First-principles data

According to r²SCAN, Sr2NiNbO6 (R-3) has a calculated band gap of 0.00 eV. At the r²SCAN level, PuHfNi2 (Amm2) shows a calculated band gap of 0.00 eV. According to r2SCAN+rVV10, Au1 La1 Th1 (Pnma, no. 62) (spin polarization neglected) has a calculated band gap of 0.00 eV. At the r2SCAN+D4 level, Mo1 O12 Te3 Y2 (Pnma, no. 62) shows a calculated band gap of 3.23 eV. According to r2SCAN+rVV10, CdP₂O₆ (cadmium metaphosphate) (C2/c, no. 15) has a calculated band gap of 4.52 eV. According to HSE06, O6 Rb1 Ta2 Tl1 (Imma, no. 74) has a calculated band gap of 2.20 eV. At the r2SCAN+rVV10 level, Ge1 In1 Li1 O4 (P4₁22, no. 91) shows a calculated band gap of 2.97 eV. At the HSE06 level, Ba2Ru3ZnP4 (P4/nmm) shows a calculated band gap of 0.00 eV.